Computed values

Task: estimate the rev-vdW-DF2 result for near-surface O diffusion into the Al-terminated RuAl(100) slab (5.6 O/nm² (4/cell), weakest-bound adatom, surface → subsurface (≤ 2.15 Å deep), most stable site of each, rest on the surface) (remark: not checked against measurements; rough, as the saddle is mainly a motion of other atoms; the saddle leads to a state with another adatom moved).
Answer: zero-point energy (ZPE) contribution to the activation barrier 0.01 eV and attempt frequency at 300 °C 3.7e+12 s⁻¹